Simulation summary

| Compound | Case | Functional | Remark | Result |
|---|---|---|---|---|
| (101) surface of α-cristobalite SiO₂ with 4.9 Q³ silanols/nm² | band of the bend of OH bonded to Si (the highest in wavenumber of 3 such; one mode per cell) at the reacting site after the step O-SiH2I* + H2O → O-SiH2(OH)* + HI (earlier: SiH2I2 binds at O-H and loses I as HI), 1.6 nm² cell | r²SCAN+rVV10 | not checked against measurements; the product may have lower forms | IR intensity per cell from the dynamic dipole normal to the surface 3.8 km/mol |
| hydrogen-covered 2×1 silicon (001) surface | band of the scissor of BH2 bonded to two Si (one mode per cell) at the reacting site after the step BH3(g) + H* → BH2* + H2(g) (at a surface Si atom), 2.4 nm² cell | PBEsol | not checked against measurements; the product may have lower forms; rough, from few k-points | infrared band strength per cell, summed over the two in-plane axes 25 km/mol |
| β-Si₃N₄(0001) covered with NH₂ (6.0 nm⁻²) and NH (6.0 nm⁻²) | band of the antisymmetric Mo-F stretch of F bonded to Mo (mixed with the torsion of NH2 bonded to Si; the lower in wavenumber of 2 such; one mode per cell) at the reacting site after the step N-MoF5* + NH3 → N-MoF4(NH2)* + HF (earlier: MoF6 binds at N-H and loses F as HF; one surface proton had also moved), 1.5 nm² cell | rev-vdW-DF2 | not checked against measurements; the product may have lower forms; less sure, as it couples to atoms that were held | IR intensity per cell from the dynamic dipole normal to the surface 0.8 km/mol |